Compound  Case  Functional  Remark  Relaxation volume (charge +1, Fermi level at the valence band top) [Å³]  Relaxation volume (charge +1, Fermi level at the conduction band bottom) [Å³]
β-gallium oxide  Zn$_\text{Ga}$-Ge$_\text{Ga}$ pair, charge-state-specific ground-state geometry  DD-r2SCAN  not checked against measurements  3.1  10.3